Calculated properties

HISS gives interstitial O near the interface of SiO2 on 4H-SiC(11-20) (7.4 Å into the 4H-SiC from interface 2, bonded to 1 C + 2 Si at charge +2, bonded to 4 Si at charge -2) (remark: one site in one model; the same calculation in HSE06 missed its lab check) an effective Hubbard correlation energy U of the defect at charge +1 of 0.89 eV and an effective Hubbard correlation energy U of the defect at charge 0 of 3.40 eV.
HISS predicts that an O vacancy near the interface of Al2SiO5 on GaN(0001) (2.6 Å into the amorphous Al2SiO5 from interface 1, the Ga face, (0001), of GaN against Al2SiO5, at a site bonded to 2 Si) (remark: one site in one model; a nearby site is lower; a lower state of another sort isn't counted; includes a wider rearrangement of the stack; not converged with the cell's size; a lower structure may be missing; the same calculation in HSE06 missed its lab check) has an effective Hubbard correlation energy U of the defect at charge +1 of -0.15 eV.
HSE06 predicts that amorphous indium gallium zinc oxide (In:Ga:Zn = 10:1:1 in atomic ratio) with interstitial oxygen (at a site where it relaxes in charge state 0 to a peroxide ion, with O–In bonds of 2.17 and 2.21 Å on one O and 2.16 and 2.24 Å on the other) (remark: a learned potential made the glass; not checked against measurements, and a related check on crystals missed; a single hole may be bound too weakly; one site in one model; includes a lasting rearrangement of the glass) has an effective two-electron correlation energy (U_eff) of -1.15 eV.
HSE06+D3(BJ) predicts that an O vacancy near the interface of amorphous SiO2 on monolayer MoS2 (5.5 Å from interface 2 in a-SiO2, coordinated by 2 Si) (remark: one site in one model; not converged with the cell's size; this method missed its lab check) has an effective Hubbard correlation energy U of the defect at charge +1 of -1.78 eV.
r²SCAN gives interstitial C near the interface of Al2O3 on 4H-SiC(0001) (1.7 Å into the 4H-SiC from interface 2, the C face, (000-1), of 4H-SiC against Al2O3, bonded to 2 C at charge +2, bonded to 2 C + 1 Si at charge -2) (remark: one site in one model; includes a wider rearrangement of the stack; the defect moves or rebonds away from this site; not converged with the cell's size; the same calculation in HSE06 missed its lab check) an effective Hubbard correlation energy U of the defect at charge +1 of -0.95 eV, an effective Hubbard correlation energy U of the defect at charge 0 of 1.00 eV, an effective Hubbard correlation energy U of the defect at charge -1 of 1.04 eV and an effective Hubbard correlation energy U of the defect at charge -2 of 0.53 eV.
r²SCAN predicts that hydrogen interstitial close to the amorphous HfO2/amorphous In2O3 interface (distance to interface 1 = 0.6 Å, in a-In2O3, CN(O) = 1 at q = +1, CN(Hf) = 2 and CN(In) = 1 at q = -1) (remark: one site in one model; its depth differs with its charge; the same calculation in HSE06 missed its lab check) has an effective Hubbard correlation energy U of the defect at charge 0 of -3.92 eV.
r²SCAN gives gallium vacancy near the heterointerface of pseudomorphic Al0.25Ga0.75N grown on GaN(0001) (d = 4.2 Å from interface 2 into GaN, (000-1) N-face of GaN abutting Al0.25Ga0.75N, NN: 4 N) (remark: one site in one model; the defect moves or rebonds away from this site; includes a wider rearrangement of the stack; a broken-symmetry spin state; the same calculation in HSE06 missed its lab check) an effective Hubbard correlation energy U of the defect at charge +2 of -0.40 eV.
r²SCAN predicts that interstitial O near the interface of amorphous HfO2 on amorphous InGaZnO4 (1.1 Å into the amorphous HfO2 from interface 2, bonded to 1 Hf + 1 O + 1 Zn at charge +2, bonded to 3 Hf at charge -2) (remark: one site in one model; its depth differs with its charge; the same calculation in HSE06 missed its lab check) has an effective Hubbard correlation energy U of the defect at charge 0 of 1.79 eV.